Computed values

SevenNet-l3i5 (machine-learned potential) gives LaYMn$_{2}$O$_{6}$ in P$\bar{3}$m1 (remark: without LO-TO splitting) a highest Γ-point phonon frequency of 728 cm-1.